Calculated properties

monoclinic HfO2(001) after fluorination, with 7.6 F atoms/nm² in bridge sites, F atom (bonded to Mo; F-Mo 1.80 Å; one of 2 alike) of intact adsorbed MoF6, at a coverage of 0.95/nm²
functional: r²SCAN on r²SCAN+rVV10 geometries
remark: one of several forms of this termination; the surface is metastable, as it has a lower form; partly dissociated, with a bond stretched by over 18%; at best metastable, as a reacted form is lower
F Bader charge (ground state): -0.49 e

(101) face of α-cristobalite (SiO2) bearing 4.9 single silanols (≡Si–OH) per square nanometre, reaction Zn-O-H* + SiH(NMe2)3 → Zn-O-SiH(NMe2)2* + HNMe2 (next cycle's ligand exchange; following O-H* + ZnMe2 → O-ZnMe* + CH4 and then O-ZnMe* + H2O → O-Zn(OH)* + CH4; the grafted Zn is bonded to one O and one OH of the surface), simulation cell of area 1.63 nm²
functional: HSE06-D3(BJ)//r²SCAN+rVV10 with a ωB97M-V cluster correction
remark: not checked against measurements; the reference surface relaxed to a lower form
ΔE from infinitely separated reactants to infinitely separated products: -0.71 eV

*CH2CCH(CH2)O + *O → *CH2CH(O)CCH + *OH on Rh(100)
functional: rev-vdW-DF2
remark: this method missed its lab check; a lower path, on which other bonds change too, may exist
transition-state energy relative to the separately adsorbed reactants: 1.09 eV

wurtzite AlN, germanium at the aluminum position neighboring lithium at the aluminum position, charge 0, spin 1/2, about Cs symmetry, nucleus: Al with 4 N at 1.87 to 1.90 Å, 1.89 Å from the atom with the most spin
functional: r²SCAN on HSE06 geometries
remark: the isotropic part lacks core polarization
²⁷Al isotropic hyperfine coupling constant: -26.3 MHz
axial part b of the aluminum-27 hyperfine interaction (A∥ = A_iso + 2b): 0.83 MHz

H_i defect in amorphous In-Ti oxide, cation ratio In:Ti = 5:1, averaged over sites
functional: DD-PBE0
remark: a learned potential made the glass; not checked against measurements; some of its traps are shallow in r2SCAN, and may ionise in a larger cell
relative energy of OH beside two trapped electrons with respect to the hydride (q = -1): -0.65 eV

gaseous YCl2(OSiMe3), name: dichloro(trimethylsiloxo)yttrium
functional: binary-encounter-Bethe (BEB) theory on G0W0 levels//ωB97X-D3(BJ)
remark: not checked against measurements
total ionization cross section at an incident electron energy of 12 eV: 0.524 Å²
total ionization cross section at an incident electron energy of 15 eV: 3.74 Å²
total ionization cross section at an incident electron energy of 20 eV: 9.99 Å²
total ionization cross section at an incident electron energy of 30 eV: 18.1 Å²
total ionization cross section at an incident electron energy of 50 eV: 24.5 Å²
total ionization cross section at an incident electron energy of 70 eV: 25.7 Å²

mono-H-terminated Si(111), one H per top-layer Si, etch step (*Si)SiBr3 + Br(g) → *Si• + SiBr4(g) (Br• breaking the last Si-Si back bond; once the site has reacted with 2 HBr), cell area 1.15 nm²
functional: r²SCAN+rVV10
remark: not checked against measurements; without the halogen atom's spin-orbit coupling
pre-reaction adsorption energy, negative for a bound state: -0.37 eV
ΔEr from isolated reactants to desorbed products: -2.17 eV